compound  space group  case  functional  remark  transition level above valence band (+1/0) [eV]  transition level below conduction band (+1/0) [eV]
rhombohedral bismuth triselenide  R-3m  B interstitial defect  DD-RSH-CAM + a hydrogenic model with r2SCAN's band mass  a lower state may be missing; spin-orbit coupling matters here, and is left out; this method missed its lab check  0.75  0.00